Simulation summary

a-In-Ga-O (cation ratio In:Ga = 2:1), 24 Ga atoms, quenched sample no. 3, free of defects by r2SCAN with semicore states (remark: such values missed their lab check; a learned potential made the glass) -> absolute gallium-71 quadrupolar coupling C_Q averaged over all gallium atoms 20.4 MHz, mean absolute ⁷¹Ga C_Q of the 12 GaO4 sites 19.8 MHz, mean absolute ⁷¹Ga C_Q of the 10 GaO5 sites 22.7 MHz